First-principles data

According to r2SCAN, La$_2$Rh [Pnma] has a resistivity at 300 K of a square wire 8 nm wide in r2SCAN of 112.1 μΩ cm.